Crystal & Space group & Case & Method & Energy of substitution [eV] \\
\hline
trigonal Ti5NbN6 & #164 & substitutional Hf impurity at the Nb site, 1 in 4 & PET-OMat-S (machine-learned potential) & -1.6 \\